1. ordered In0.25Al0.75As (Pmm2, #25), cell parameters taken from InAl3P4: r2SCAN+D3(BJ)-ATM lowest optical phonon frequency at Γ (imaginary shown as negative) 51.54 cm^-1, relative permittivity εr (electronic contribution, averaged over directions) 8.495, static refractive index n(0) averaged over directions 2.914
2. Ni2 Y1 Zn1 (R-3m, #166): SevenNet-l3i5 (machine-learned potential) lowest optical phonon frequency at Γ (imaginary shown as negative) 73.71 cm^-1